DFT results

low-density amorphous structure of InGaZnO₄ at 5.24 grams per cubic centimetre, O atom (bonded to 2 In and 1 Ga; 3.35 Å from the defect) at an O vacancy with one H 3.1 Å away (charge -1; as H on metal; the missing O was bonded to 1 In, 2 Ga and 1 Zn; the metals nearest to the vacant site are Zn at 1.6 Å, In at 2.0 Å, Ga at 2.3 Å, In at 3.2 Å and Ga at 3.4 Å) / r2SCAN (remark: such values missed their lab check; a learned potential made the glass; it may ionize in a larger cell; metals trap two of the electrons, and in HSE06 such forms are almost never as stable as charge +1) / ¹⁷O QCC (C_Q): 6.15 MHz / quadrupolar asymmetry parameter ηQ: 0.42
Zn₂SnO₄ (P₄₁₂₂) doped with 1.5×10^21 cm^-3 Hf on Zn sites (6.25% substitution), ordered array of neutral impurities, 6 nearest-neighbor O, pure host's r2SCAN lattice, local symmetry 2, spin-orbit coupling neglected / LAK on r2SCAN geometries (remark: not checked against measurements; another form is close in energy, and other methods may prefer it) / relative band velocity at EF (doped/undoped, with the dopant-array band-folding correction): 0.93 / unfolded spectral weight at the Fermi level: 96 % / site-projected band weight on Hf (Fermi surface): 1.8 % / percentage contribution of the replaced atom to the undoped band at the Fermi level: 0.9 %
GaAlAs2 (P-4m2) with C on 3.12% of the Al sites (3.4×10²⁰ cm⁻³), ordered alloy, periodic array of neutral dopants, at the undoped r2SCAN lattice, site symmetry -42m / r2SCAN (remark: not checked against measurements) / average first-shell distance around carbon: 2.168 Å / C displacement from the substitutional site: 0.00 Å / average nearest-neighbor distance of the replaced atom in the undoped crystal: 2.454 Å
alpha-calcium fluoride, nearest-neighbor Fᵢ–Fᵢ pair, ground-state structure at each charge state q / HSE06 (remark: the supercell may bias an open shell's anisotropy; not checked against measurements) / ΔE^f (q = 0, hydrostatic, ΔV/V0 = -1.5%): 134 meV / ΔE^f (q = 0, hydrostatic, ΔV/V0 = +1.5%): -131 meV / formation energy shift for q = 0 under -2% in-plane biaxial strain on (001), energetically preferred orientation: 209 meV / formation energy shift for q = 0 under +2% in-plane biaxial strain on (001), energetically preferred orientation: -288 meV / strain-induced shift in formation energy for the lowest-energy defect orientation, uniaxial stress along [110], -1% strain, q = 0: 15 meV / strain-induced shift in formation energy for the lowest-energy defect orientation, uniaxial stress along [110], +1% strain, q = 0: -56 meV
germanium (Ge) [Fd3̄m, No. 227], ordered Se-for-Ge substitution (1 per 16 Ge sites), cell formula Ge₁₅Se, SG F4̄3m, charge 0, shear plane (111), shear direction [112̄], other σij = 0 / PBEsol / true stress in shear at 1.4% strain: 0.30 GPa / true stress in shear at 3.5% strain: 0.69 GPa / true stress in shear at 7% strain: 1.16 GPa / true stress in shear at 10.5% strain: 1.58 GPa / true stress in shear at 14% strain: 1.97 GPa / true stress in shear at 17.5% strain: 2.33 GPa
α-Al₂O₃(0001) carrying 5.1 terminal OH/nm² and 5.1 bridging OH/nm², reaction O-H* + SiH3(NiPr2) → O-SiH3* + HNiPr2 (first ligand exchange), slab model with a 1.37 nm² lateral cell / HSE06-D3(BJ)//r2SCAN+rVV10 (remark: r2SCAN+rVV10 missed its lab check on barriers) / activation barrier relative to the adsorbed state: 0.77 eV / apparent barrier referenced to separated reactants: -0.02 eV / ΔE‡_rev (adsorbed products): 1.47 eV / effective energy barrier including the desorption step (largest climb from any state to any later state): 0.77 eV
Fd-3m Ge with [Zn_Ge] = 1.4×10²¹ cm⁻³ (3.12% of lattice sites), non-SOC calculation, ordered array of neutral impurities, host at its undoped r2SCAN lattice constants, conduction band edge defined at L / HSE06 on r2SCAN geometries (remark: not checked against measurements) / valence-band shift ΔEv relative to the undoped crystal, aligned at the host cores: 0.355 eV / spectral weight retained by the valence band edge: 89 % / Zn share of the VB edge: 5.1 % / CBM shift upon doping, with host-core alignment: 0.155 eV / band-unfolding weight of the CBM state: 93 % / Zn share of the CB edge: 1.3 %
rhombohedral BaTiO3 [R3m], Si on Ti's site / r2SCAN (remark: this charge state isn't settled) / shortest Si–O bond length, q = +2: 1.65 Å / Si off-site displacement, q = +2: 0.41 Å / shortest Si–O bond length, q = +1: 1.74 Å / Si off-site displacement, q = +1: 0.25 Å
cristobalite-like germanium diselenide [I4̄2d, No. 122], Agᵢ / HSE06 (remark: a lower state may be missing; a further charge may be stable; this method missed its lab check) / maximum stable charge state, q_max: 1 e / lowest stable charge state: -1 e
hydroxylated wurtzite ZnO(0001) (5.6 bridging OH/nm²), C atom (bonded to 3 H and Si; one of 3 alike) of intact adsorbed SiMe3(NMe2), coverage 0.92 × 10¹⁴ cm⁻² / PBEsol ΔSCF on r2SCAN+rVV10 geometries (remark: its lab check passed, but had no case like this; the slab has an unscreened polarization field; the slab's own field lowers the top's lines by roughly 0.2 eV against the substrate's; a bond of the surface opens) / binding energy Eb of the carbon 1s level with respect to the vacuum level of the surface without adsorbates (calibrated to one measured line): 288.39 eV
clean β-Si₃N₄(0001) surface, N atom (in C2H8NSi; bonded to 2 C and Si, and to Si of the surface) of reacted SiH3(NMe2) (split into C2H8NSi (on N and Si) and H (on Si)), coverage 0.67 × 10¹⁴ cm⁻² / r2SCAN on r2SCAN+rVV10 geometries (remark: the surface is metastable, as it has a lower form; other products may be lower) / Bader atomic charge q(N) in the electronic ground state: -1.62 e / final-state partial charge on N from Bader analysis, including the charge of the core hole: -1.40 e / adsorbate Bader electron gain in the core-hole state (overstates charge transfer): 0.22
perovskite-phase LaLuO₃, P1̄ film in (110) orientation, strained 0% along both in-plane directions / r2SCAN+rVV10 (remark: not checked against measurements; 4f levels left out) / fraction of O character at the top of the valence band: 0.89 / fraction of Lu character at the top of the valence band: 0.07 / fraction of La character at the bottom of the conduction band: 0.69 / fraction of Lu character at the bottom of the conduction band: 0.28
bare (1̄11) surface of monoclinic HfO₂, Ti atom (in C9H21O3Ti; bonded to 3 O, and to 2 O of the surface) of the adsorbed product of the step Ti(OiPr)4 → Ti(OiPr)3* + OiPr*, coverage 0.76 × 10¹⁴ cm⁻² / HSE06 ΔSCF on r2SCAN+rVV10 geometries (remark: not checked against measurements; the product may have lower forms; less sure, as electrons probably drifted into a level that the hole pulls down; less sure for a transition metal in a compound) / core-level Ti 2p3/2 binding-energy shift (relative to Ti bonded to 4 O in gaseous Ti(OiPr)4): 0.60 eV
carbon on the oxygen site with added hydrogen near the interface of a-Al₂O₃ on a-InGa₃Zn₂O₈, z = 1.8 Å into amorphous InGa₃Zn₂O₈, with z = 0 at interface 1 / HSE06 (remark: one site in one model; includes a wider rearrangement of the stack; an unsure charge correction; its depth differs with its charge; the passivant doesn't stay bonded at the defect; not checked against measurements) / energy gain on capture of a free H atom (positive if bound), Fermi level at the a-InGa₃Zn₂O₈ valence band maximum: 4.83 eV / energy gain on capture of a free H atom (positive if bound), Fermi level at the centre of the a-InGa₃Zn₂O₈ gap: 3.40 eV / detachment energy of hydrogen as a free atom when the Fermi level lies at the conduction band edge of amorphous InGa₃Zn₂O₈: 1.97 eV
orthorhombic iridium monosilicide (IrSi) [Pnma, No. 62], Cd_Ir, element-rich limits at μi = μi(pure element) or where a vacancy formation energy reaches zero, other compounds neglected / r2SCAN (remark: not checked against measurements) / defect formation energy of dissolved Cd, Ir-rich chemical potentials, bulk Cd reference: 1.81 eV / defect formation energy of dissolved Cd, Si-rich chemical potentials, bulk Cd reference: 0.35 eV
non-crystalline In–Ga–Zn oxide with [In]:[Ga]:[Zn] = 1:2:1, O atom (bonded to 2 In, 1 Ga and 1 Zn; 3.38 Å from the defect) at interstitial H (charge +1; as a hydroxyl; nearest metals In at 2.6 Å, Zn at 2.7 Å, In at 2.8 Å, Zn at 2.9 Å and In at 3.0 Å) / LAK on r2SCAN geometries (remark: such values missed their lab check; a learned potential made the glass) / ¹⁷O QCC (C_Q): 2.29 MHz
amorphous Ga-Zn oxide (Ga:Zn = 1:2), O atom (bonded to 1 Ga and 2 Zn; 3.22 Å from the defect) at interstitial H (charge -1; as a hydroxyl; nearest metals Ga at 2.4 Å, Ga at 2.5 Å, Zn at 2.8 Å, Ga at 2.8 Å and Zn at 3.3 Å) / HSE06 on r2SCAN geometries (remark: such values missed their lab check; a learned potential made the glass; it may ionize in a larger cell; metals trap two of the electrons, and in HSE06 such forms are almost never as stable as charge +1; includes a lasting rearrangement of the glass) / ¹⁷O QCC (C_Q): 4.96 MHz
reaction Cu(hfac)2(g) + 4 Al(CH3)3(g) → CuAl2(s) + 2 Al(hfac)(CH3)2(g) + 8/3 CH3CCH(g) + 20/3 H2(g), hfac: hexafluoroacetylacetonate / r2SCAN+rVV10//rev-vdW-DF2 (remark: this method missed its lab check, putting depositions too far uphill) / electronic energy of reaction: 2.98 eV / Gibbs reaction energy at 200 °C, all gases at 1 bar each: -1.11 eV / Gibbs reaction energy at 300 °C, all gases at 1 bar each: -1.74 eV / Gibbs reaction energy at 400 °C, all gases at 1 bar each: -2.39 eV
AlN(101̄0) with each surface Al terminated by one F and each surface N by one H, etch step *AlF + *N + HF(g) + H2O(g) → *AlF-F + *N-H + H2O(g), where F is shared with Al (HF splitting its H-F bond over AlF and N, with H2O as the proton's relay), simulation box with 0.93 nm² in-plane area / HSE06-D3(BJ)//r2SCAN+rVV10 (remark: not checked against measurements; a better way to the gas may need less) / overall Ea (max. rise from any state to a later one, incl. desorption): 2.75 eV
oxygen vacancy in amorphous In–Ga–Sn–O (In:Ga:Sn = 4:1:1), O site with 2 In + 1 Ga neighbours, averaged over 3 sites, EF = CBM, ½O₂ reference / HSE06 (remark: a learned potential made the glass; not checked against measurements; some of its traps are shallow in r2SCAN, and may ionise in a larger cell) / formation energy of the defect in the 0 charge state: 3.39 eV
hexagonal palladium silicide (Pd₂Si) [P6̄2m, No. 189], Fe₂P prototype, [21̄1̄0] tensile loading, all other stresses zero / r2SCAN (remark: not checked against measurements) / ε_eng at peak tensile stress: 14.3 %
orthorhombic zirconium disilicide (ZrSi₂) [Cmcm, No. 63], freestanding [100]-oriented nanowire, 0.83 nm in diameter,, wire stoichiometry Zr₄Si₈, 12 atoms in the 1D unit cell / RPBE on rescaled r2SCAN geometries (remark: this method missed its lab check on elements' work functions; partly reconstructed from the ideal cut) / Φ: 3.97 eV
amorphous In-Zn mixed oxide with a molar In-to-Zn ratio of 2:1, O atom (bonded to 3 In and 1 Zn; 2.75 Å from the defect) at interstitial H (charge -1; as a hydroxyl; nearest metals In at 2.4 Å, In at 2.7 Å, In at 2.7 Å, In at 2.8 Å and Zn at 2.8 Å) / r2SCAN (remark: not checked against measurements; a learned potential made the glass; the structure isn't a minimum in HSE06; it may ionize in a larger cell; metals trap two of the electrons, and in HSE06 such forms are almost never as stable as charge +1; without the cell's charged background, about 0.2 eV higher per unit of positive charge; with the core hole its sign may differ) / O 1s binding energy shift in the initial-state approximation, relative to the O mean in the pristine film: 0.03 eV / initial-state contribution to the O 1s binding energy shift, referenced to the same atom with no defect present: 0.03 eV
decomposition of SiH₃* into SiH₂* and H* over Si/Ti-terminated TiSi₂(131) in the C54 phase (lattice constants ordered a < b < c) / RPBE//rev-vdW-DF2 / reaction barrier measured from the adsorbed reactant: 0.41 eV
TS1 structure for attack of H₃PO₄ on Si(OH)₂F-OSiH₃ (a molecular model of SiO₂) leading to Si–O cleavage in water, no further explicit waters, etchant at 1 mol/L, associative path; at this point: Si-O forms / ωB97M-V/SMD//B3LYP-D4 / Wiberg bond index of the Si–O bond to the leaving group: 0.73 / central Si atomic charge (IAO): 1.96 e / IAO charge on the leaving O: -1.02 e / Wiberg bond order (WBO) of the forming silicon–oxygen bond: 0.22
breaking of the Sc-N bond in a cluster model of ScN, Sc(OH)F(H₂O)-NHSc(OH)₂(H₂O), on reaction with HF in the aqueous phase, extra explicit waters: 3, etchant: 1 M, path: new group binds to the metal first / LC-ωPBE-D3(BJ)/SMD//B3LYP-D4 (remark: this method missed its lab check; the change with temperature is unreliable; the metal has fewer neighbors than in many solids, so may react far more easily than its film; the metal may hold too few waters; ωB97M-V's barriers on metals are below measured ones; forms with a further bridge, which can be much lower, were left out) / log10 of the per-bond transition state theory rate in s⁻¹ at 80 °C in 1 M etchant: 6.6
interstitial O near the interface of Al2O3 on Al0.25Ga0.75N(0001), 0.9 Å into the amorphous Al2O3 from interface 1, the Ga face, (0001), of Al0.25Ga0.75N against Al2O3, bonded to 3 Al at charge +1, bonded to 3 Al at charge -2 / HSE06 (remark: one site in one model; shallow levels aren't counted; the defect moves or rebonds away from this site; its depth differs with its charge) / charge state with minimum formation energy at the Al₀.₂₅Ga₀.₇₅N VBM: 1 e / favored charge state under n-type-limit conditions, EF = EC of Al₀.₂₅Ga₀.₇₅N: -2 e
an As dangling bond (backed by two Ga and one Al) with added NH2 near the interface of Al2O3 on As-terminated GaAs(001), 1.0 Å into the GaAs from interface 2, the lower As-terminated (001) face of GaAs against Al2O3 / HISS (remark: one site in one model; shallow levels aren't counted; a lower structure may be missing; the passivant also bonds to other atoms) / lowest-energy charge state over the entire GaAs bandgap: 0.00 e
bond scission in a free Cr(CO)₄(PH₃) molecule to form Cr(CO)₄ and PH₃ / B2GP-PLYP-D3(BJ)//ωB97X-D3(BJ) (remark: not checked against measurements) / bond dissociation energy at 0 K: 1.67 eV
initially bare monoclinic WO3(001), after adsorbing 2.8 HCl per nm², 1.08 nm² cell / r2SCAN+rVV10 / valence-band maximum (VBM) of the upper half-slab on the absolute vacuum scale: -7.96 eV / lowest unoccupied eigenvalue of the upper half of the slab, aligned to the vacuum level: -6.40 eV
bixbyite In2O3 [Ia-3], Rh on In's site, charge +1, spin 1/2, on the In site with 6 O at a mean 2.18 Å, about Ci symmetry, nucleus: In with 6 O at 2.11 to 2.29 Å, 3.34 Å from the atom with the most spin, mean of 2 alike / DD-PBE0 on HSE06 geometries / spin-up minus spin-down electron count in the atom's Voronoi cell: 0.008 electrons
cubic ruthenium monosilicide (RuSi) [Pm3̄m, No. 221], pure shear stress on the (110) plane in the [001] direction / RPBE (remark: not checked against measurements; in r2SCAN an instability sets in before the peak) / shear strain (engineering) at peak stress: 28 %